Computed values

According to harmonic transition-state theory on rev-vdW-DF2, the reaction Mo(CH2CHCH2)Cp(CO)2* → Mo(CH2CCH2)Cp(CO)2* + H* on Mo(321) precovered with 1.8 CH2CHCH2 per nm² (surface cell area 1.67 nm²) (remark: this method missed its lab check on clean surfaces' barriers; the layer rearranges into a higher form than its reference, and a lower one may exist; the search may have missed a lower arrangement of the layer; may be too fast, as any rise to the separated fragments isn't counted) has a log₁₀ of the reaction probability per gas-surface collision at 300 °C, without blocking by the layer of 0.0. According to harmonic transition-state theory on RPBE//rev-vdW-DF2, the reaction HCOOH* → HCOO* + H* on Ru(10-15) precovered with 2.2 tmm per nm² (1.35 nm² cell, tmm: trimethylenemethane) (remark: the layer has a lower arrangement that the search missed; the barrier may be too high, as the path starts above the reactants' lowest state; counts from the reactant's rearranged layer; the top may be too high, as its layer is in a higher form than the reactant's; the search may have missed a lower arrangement of the layer; any barrier to entering the layer is left out) has a log₁₀ of the reaction probability per gas-surface collision at 300 °C, without blocking by the layer of -2.6. At the harmonic transition-state theory on r2SCAN+rVV10//rev-vdW-DF2 level, the reaction chd* → cyclo[CH2CHCHCHCHCH]* + H* on Rh(111) precovered with 11.9 H per nm² (1.01 nm² cell, chd: 1,3-cyclohexadiene) (remark: the same calculation in rev-vdW-DF2 missed its lab check on clean surfaces' barriers; any barrier to entering the layer is left out; the slab's lower magnetic state isn't used; may be too fast, as any rise to the separated fragments isn't counted) shows a log₁₀ of the reaction probability per gas-surface collision at 300 °C, without blocking by the layer of 0.0.